DFT results

gas-phase reaction Ru(tmm)(CO)2 + Si(OH)(CH3)(OSiH3)2 → RuH(OSi(CH3)(OSiH3)2)(tmm)(CO)2, second reactant: a molecular model of a silanol beside a methyl; surface modeled: a low-k organosilicate; tmm: trimethylenemethane
functional: PBE0-D3(BJ)//ωB97X-D3(BJ)
remark: not checked against measurements; the saddle lies below the product
H(TS) − H(separated reactants) at 298 K on the singlet (S = 0) surface: 67.1 kJ mol⁻¹

gas-phase reaction Ru(dmpd)2 → Ru(CH3C(CH2)CHC(CH2)CH2) + Hdmpd, Hdmpd: 2,4-dimethyl-1,3-pentadiene, dmpd: 2,4-dimethylpentadienyl
functional: rev-vdW-DF2//PBE0-D3(BJ)
remark: the same calculation in ωB97M-V missed its lab check on main-group barriers; the saddle lies below the separated products
activation enthalpy at 298 K (one step): 232.1 kJ mol⁻¹

gas-phase conversion of HfCl₄ to Hf(HCOO)Cl₃ via protonolysis by HCOOH with release of HCl
functional: PBE0-D3(BJ)//ωB97X-D3(BJ)
remark: the same calculation in ωB97M-V missed its lab check on activation energies
H(TS) − H(separated reactants) at 298 K on the singlet (S = 0) surface: 9.0 kJ mol⁻¹

gas-phase reaction Hf(CH3)2Cp2 → Hf(CH2)Cp2 + CH4
functional: optB88-vdW//PBE0-D3(BJ)
remark: the same calculation in ωB97M-V missed its lab check on main-group barriers; the saddle lies below the separated products
activation enthalpy at 298 K (one step): 156.9 kJ mol⁻¹

gas-phase formation of CuH and SiH₃SiH₂Cl from CuCl and Si₂H₆ via ligand exchange
functional: r2SCAN-D4//ωB97X-D3(BJ)
remark: not checked against measurements; the saddle lies below the separated products
H(TS) − H(separated reactants) at 298 K on the singlet (S = 0) surface: -44.6 kJ mol⁻¹

the gas-phase protolysis Zn(CH3)2 + N2H4 → Zn(NH2NH)(CH3) + CH4
functional: ωB97M-V//ωB97X-D3(BJ)
remark: this method missed its lab check on activation energies
H(TS) − H(separated reactants) at 298 K on the singlet (S = 0) surface: 104.4 kJ mol⁻¹

gas-phase conversion of RhCl₃ to Rh(HCOO)Cl₂ via protonolysis by HCOOH with release of HCl
functional: r2SCAN-D4//ωB97X-D3(BJ)
remark: the same calculation in ωB97M-V missed its lab check on activation energies; a ground state's spin is unsure
enthalpy of activation at 298 K (triplet pathway, from separated reactants): -41.6 kJ mol⁻¹

the gas-phase reaction SiMe2(NMe2)2 → SiHMe2(NMe2) + MeN=CH2
functional: r2SCAN-D4//PBE0-D3(BJ)
remark: not checked against measurements
enthalpy of activation at 298 K (one step): 306.9 kJ mol⁻¹